Relaxed structures from a DFT study of a single Ag adatom at a B step (with a triangular microfacet) of Zn(0001)

They can include metastable forms and reference structures, such as a clean host or a free molecule. Learned potentials proposed many of the starting structures, and made any amorphous part.

A clean slab (Zn108), relaxed in r2SCAN+rVV10 with the first 54 atoms held:
108
Lattice="7.7832 0 0 0 18.6253 0 0 0 25.9" pbc="T T F"
Zn 1.297 2.14 2
Zn 3.892 2.14 2
Zn 6.486 2.14 2
Zn 1.297 12.899 2.393
Zn 3.892 12.899 2.393
Zn 6.486 12.899 2.393
Zn 0 4.309 2.589
Zn 2.594 4.309 2.589
Zn 5.189 4.309 2.589
Zn 0 15.067 2.981
Zn 2.594 15.067 2.981
Zn 5.189 15.067 2.981
Zn 1.297 6.477 3.177
Zn 3.892 6.477 3.177
Zn 6.486 6.477 3.177
Zn 1.297 17.235 3.57
Zn 3.892 17.235 3.57
Zn 6.486 17.235 3.57
Zn 0 8.645 3.766
Zn 2.594 8.645 3.766
Zn 5.189 8.645 3.766
Zn 0 0.778 4.159
Zn 2.594 0.778 4.159
Zn 5.189 0.778 4.159
Zn 1.297 10.814 4.355
Zn 3.892 10.814 4.355
Zn 6.486 10.814 4.355
Zn 1.297 2.947 4.747
Zn 3.892 2.947 4.747
Zn 6.486 2.947 4.747
Zn 0 12.982 4.944
Zn 2.594 12.982 4.944
Zn 5.189 12.982 4.944
Zn 0 5.115 5.336
Zn 2.594 5.115 5.336
Zn 5.189 5.115 5.336
Zn 1.297 15.15 5.532
Zn 3.892 15.15 5.532
Zn 6.486 15.15 5.532
Zn 1.297 7.283 5.925
Zn 3.892 7.283 5.925
Zn 6.486 7.283 5.925
Zn 0 17.319 6.121
Zn 2.594 17.319 6.121
Zn 5.189 17.319 6.121
Zn 0 9.451 6.513
Zn 2.594 9.451 6.513
Zn 5.189 9.451 6.513
Zn 1.297 0.862 6.71
Zn 3.892 0.862 6.71
Zn 6.486 0.862 6.71
Zn 1.297 11.62 7.102
Zn 3.892 11.62 7.102
Zn 6.486 11.62 7.102
Zn 0 3.104 7.178
Zn 2.594 3.104 7.178
Zn 5.189 3.104 7.178
Zn 0 13.865 7.656
Zn 2.594 13.865 7.656
Zn 5.189 13.865 7.656
Zn 1.297 5.255 7.84
Zn 3.892 5.255 7.84
Zn 6.486 5.255 7.84
Zn 1.297 16.055 8.267
Zn 3.892 16.055 8.267
Zn 6.486 16.055 8.267
Zn 0 7.429 8.373
Zn 2.594 7.429 8.373
Zn 5.189 7.429 8.373
Zn 0 18.277 8.788
Zn 2.594 18.277 8.788
Zn 5.189 18.277 8.788
Zn 1.297 9.606 8.929
Zn 3.892 9.606 8.929
Zn 6.486 9.606 8.929
Zn 1.297 1.912 9.198
Zn 3.892 1.912 9.198
Zn 6.486 1.912 9.198
Zn 0 11.827 9.465
Zn 2.594 11.827 9.465
Zn 5.189 11.827 9.465
Zn 0 4.039 10.062
Zn 2.594 4.039 10.062
Zn 5.189 4.039 10.062
Zn 1.297 14.019 10.273
Zn 3.892 14.019 10.273
Zn 6.486 14.019 10.273
Zn 1.297 6.185 10.542
Zn 3.892 6.185 10.542
Zn 6.486 6.185 10.542
Zn 0 16.176 10.739
Zn 2.594 16.176 10.739
Zn 5.189 16.176 10.739
Zn 0 8.321 11.093
Zn 2.594 8.321 11.093
Zn 5.189 8.321 11.093
Zn 1.297 18.28 11.304
Zn 3.892 18.28 11.304
Zn 6.486 18.28 11.304
Zn 0 1.827 11.548
Zn 2.594 1.827 11.548
Zn 5.189 1.827 11.548
Zn 1.297 10.465 11.64
Zn 3.892 10.465 11.64
Zn 6.486 10.465 11.64
Zn 0 12.645 12.098
Zn 2.594 12.645 12.098
Zn 5.189 12.645 12.098

A clean slab (Zn108), relaxed in PBEsol with the first 54 atoms held:
108
Lattice="7.7898 0 0 0 18.6411 0 0 0 25.922" pbc="T T F"
Zn 1.298 2.142 2.002
Zn 3.895 2.142 2.002
Zn 6.492 2.142 2.002
Zn 1.298 12.909 2.394
Zn 3.895 12.909 2.394
Zn 6.492 12.909 2.394
Zn 0 4.312 2.591
Zn 2.597 4.312 2.591
Zn 5.193 4.312 2.591
Zn 0 15.08 2.984
Zn 2.597 15.08 2.984
Zn 5.193 15.08 2.984
Zn 1.298 6.482 3.18
Zn 3.895 6.482 3.18
Zn 6.492 6.482 3.18
Zn 1.298 17.25 3.573
Zn 3.895 17.25 3.573
Zn 6.492 17.25 3.573
Zn 0 8.653 3.769
Zn 2.597 8.653 3.769
Zn 5.193 8.653 3.769
Zn 0 0.779 4.162
Zn 2.597 0.779 4.162
Zn 5.193 0.779 4.162
Zn 1.298 10.823 4.358
Zn 3.895 10.823 4.358
Zn 6.492 10.823 4.358
Zn 1.298 2.949 4.751
Zn 3.895 2.949 4.751
Zn 6.492 2.949 4.751
Zn 0 12.993 4.948
Zn 2.597 12.993 4.948
Zn 5.193 12.993 4.948
Zn 0 5.119 5.34
Zn 2.597 5.119 5.34
Zn 5.193 5.119 5.34
Zn 1.298 15.163 5.537
Zn 3.895 15.163 5.537
Zn 6.492 15.163 5.537
Zn 1.298 7.289 5.93
Zn 3.895 7.289 5.93
Zn 6.492 7.289 5.93
Zn 0 17.333 6.126
Zn 2.597 17.333 6.126
Zn 5.193 17.333 6.126
Zn 0 9.46 6.519
Zn 2.597 9.46 6.519
Zn 5.193 9.46 6.519
Zn 1.298 0.862 6.715
Zn 3.895 0.862 6.715
Zn 6.492 0.862 6.715
Zn 1.298 11.63 7.108
Zn 3.895 11.63 7.108
Zn 6.492 11.63 7.108
Zn 0 3.106 7.187
Zn 2.597 3.106 7.187
Zn 5.193 3.106 7.187
Zn 0 13.876 7.66
Zn 2.597 13.876 7.66
Zn 5.193 13.876 7.66
Zn 1.298 5.255 7.852
Zn 3.895 5.255 7.852
Zn 6.492 5.255 7.852
Zn 1.298 16.069 8.259
Zn 3.895 16.069 8.259
Zn 6.492 16.069 8.259
Zn 0 7.437 8.372
Zn 2.597 7.437 8.372
Zn 5.193 7.437 8.372
Zn 0 18.297 8.788
Zn 2.597 18.297 8.788
Zn 5.193 18.297 8.788
Zn 1.298 9.62 8.936
Zn 3.895 9.62 8.936
Zn 6.492 9.62 8.936
Zn 1.298 1.924 9.219
Zn 3.895 1.924 9.219
Zn 6.492 1.924 9.219
Zn 0 11.85 9.479
Zn 2.597 11.85 9.479
Zn 5.193 11.85 9.479
Zn 0 4.051 10.104
Zn 2.597 4.051 10.104
Zn 5.193 4.051 10.104
Zn 1.298 14.048 10.288
Zn 3.895 14.048 10.288
Zn 6.492 14.048 10.288
Zn 1.298 6.209 10.533
Zn 3.895 6.209 10.533
Zn 6.492 6.209 10.533
Zn 0 16.215 10.728
Zn 2.597 16.215 10.728
Zn 5.193 16.215 10.728
Zn 0 8.347 11.086
Zn 2.597 8.347 11.086
Zn 5.193 8.347 11.086
Zn 1.298 18.33 11.28
Zn 3.895 18.33 11.28
Zn 6.492 18.33 11.28
Zn 0 1.864 11.592
Zn 2.597 1.864 11.592
Zn 5.193 1.864 11.592
Zn 1.298 10.491 11.637
Zn 3.895 10.491 11.637
Zn 6.492 10.491 11.637
Zn 0 12.674 12.117
Zn 2.597 12.674 12.117
Zn 5.193 12.674 12.117

A clean slab (Zn108), relaxed in RPBE with the first 54 atoms held:
108
Lattice="8.0295 0 0 0 19.2147 0 0 0 26.7197" pbc="T T F"
Zn 1.338 2.208 2.063
Zn 4.015 2.208 2.063
Zn 6.691 2.208 2.063
Zn 1.338 13.307 2.468
Zn 4.015 13.307 2.468
Zn 6.691 13.307 2.468
Zn 0 4.445 2.671
Zn 2.676 4.445 2.671
Zn 5.353 4.445 2.671
Zn 0 15.544 3.076
Zn 2.676 15.544 3.076
Zn 5.353 15.544 3.076
Zn 1.338 6.682 3.278
Zn 4.015 6.682 3.278
Zn 6.691 6.682 3.278
Zn 1.338 17.781 3.683
Zn 4.015 17.781 3.683
Zn 6.691 17.781 3.683
Zn 0 8.919 3.885
Zn 2.676 8.919 3.885
Zn 5.353 8.919 3.885
Zn 0 0.803 4.29
Zn 2.676 0.803 4.29
Zn 5.353 0.803 4.29
Zn 1.338 11.156 4.493
Zn 4.015 11.156 4.493
Zn 6.691 11.156 4.493
Zn 1.338 3.04 4.898
Zn 4.015 3.04 4.898
Zn 6.691 3.04 4.898
Zn 0 13.393 5.1
Zn 2.676 13.393 5.1
Zn 5.353 13.393 5.1
Zn 0 5.277 5.505
Zn 2.676 5.277 5.505
Zn 5.353 5.277 5.505
Zn 1.338 15.63 5.707
Zn 4.015 15.63 5.707
Zn 6.691 15.63 5.707
Zn 1.338 7.514 6.112
Zn 4.015 7.514 6.112
Zn 6.691 7.514 6.112
Zn 0 17.867 6.315
Zn 2.676 17.867 6.315
Zn 5.353 17.867 6.315
Zn 0 9.751 6.72
Zn 2.676 9.751 6.72
Zn 5.353 9.751 6.72
Zn 1.338 0.889 6.922
Zn 4.015 0.889 6.922
Zn 6.691 0.889 6.922
Zn 1.338 11.988 7.327
Zn 4.015 11.988 7.327
Zn 6.691 11.988 7.327
Zn 0 3.194 7.458
Zn 2.676 3.194 7.458
Zn 5.353 3.194 7.458
Zn 0 14.292 7.937
Zn 2.676 14.292 7.937
Zn 5.353 14.292 7.937
Zn 1.338 5.405 8.133
Zn 4.015 5.405 8.133
Zn 6.691 5.405 8.133
Zn 1.338 16.55 8.537
Zn 4.015 16.55 8.537
Zn 6.691 16.55 8.537
Zn 0 7.657 8.662
Zn 2.676 7.657 8.662
Zn 5.353 7.657 8.662
Zn 0 18.847 9.099
Zn 2.676 18.847 9.099
Zn 5.353 18.847 9.099
Zn 1.338 9.908 9.26
Zn 4.015 9.908 9.26
Zn 6.691 9.908 9.26
Zn 1.338 1.963 9.6
Zn 4.015 1.963 9.6
Zn 6.691 1.963 9.6
Zn 0 12.193 9.85
Zn 2.676 12.193 9.85
Zn 5.353 12.193 9.85
Zn 0 4.136 10.584
Zn 2.676 4.136 10.584
Zn 5.353 4.136 10.584
Zn 1.338 14.433 10.77
Zn 4.015 14.433 10.77
Zn 6.691 14.433 10.77
Zn 1.338 6.374 10.93
Zn 4.015 6.374 10.93
Zn 6.691 6.374 10.93
Zn 0 16.693 11.131
Zn 2.676 16.693 11.131
Zn 5.353 16.693 11.131
Zn 0 8.572 11.53
Zn 2.676 8.572 11.53
Zn 5.353 8.572 11.53
Zn 1.338 18.88 11.73
Zn 4.015 18.88 11.73
Zn 6.691 18.88 11.73
Zn 1.338 10.772 12.144
Zn 4.015 10.772 12.144
Zn 6.691 10.772 12.144
Zn 0 1.922 12.176
Zn 2.676 1.922 12.176
Zn 5.353 1.922 12.176
Zn 0 13.032 12.697
Zn 2.676 13.032 12.697
Zn 5.353 13.032 12.697
